DFT results

Within PBE+D3(BJ), GaSbTe₃ [R3m] is found to have an average volume per atom of 29 Å³/atom.

Within GGA-PBE, In substituting for Si (site 2 of 4) in Si6CGe5 [Pmm2] (1 in 12) (remark: doubtful) is found to have a total spin magnetic moment of the cell of 0.001 Bohr magnetons and a largest on-site spin moment of 0.000 Bohr magnetons.

Within GGA-PBEsol, Au on the Pd site (Au_Pd) (site 2 of 3) in Y₃Pd₄ [R3̄] (1-in-16 replacement) is found to have a substitution energy E_sub of 0.2 eV.

A 2D sheet of In₂Ga₂SeS₃ was studied in PBEsol+D3, where its electron band mass equals 0.20 m0.